First-principles data

| Compound | System | Method | Remark | Result |
|---|---|---|---|---|
| polar o-phase (Pca21) HfO2 (101) film with 8 layers of metal ions and vacuum on both sides | polar axis c, with 4 H2O taken up on each face per 36 Å² cell | one-shot HSE06 on r2SCAN+rVV10 orbitals and geometries | the same calculation in r2SCAN+rVV10 missed its lab check; includes the effect of the field from its faces' net charge; it may have no barrier to the lower form; only metastable | energy change from the bare film (per H2O taken up, negative if favorable) -1.199 eV |
| a free-standing (101) film of 8 cation layers cut from polar orthorhombic (Pca21) Hf0.5Zr0.5O2 | polar axis c, Hf and Zr in alternate planes, in-plane lattice relaxed, with areas as cut, with 1 × (OH⁻ added on the positive face and H⁺ added on the negative face) per 37 Å² cell | one-shot HSE06 on r2SCAN+rVV10 orbitals and geometries | not checked against measurements; rough, as the bare film leaves this phase | energy change from the bare film (per pair of charges put on the faces, taking up H2O, negative if favorable) 0.279 eV |
| polar o-phase (Pca21) ZrO2 (001) film with 6 layers of metal ions and vacuum on both sides | polar axis c, with 2 × (O replaced by 2 F) on each face per 27 Å² cell, faces named by its polarization as cut | HSE06 on r2SCAN+rVV10 geometries | not checked against measurements; the film left that phase as it relaxed, and what it became depends on the search; rough, as the bare film leaves this phase | energy change from the bare film (per O replaced by 2 F, taking up HF and giving off H2O, negative if favorable) -2.501 eV |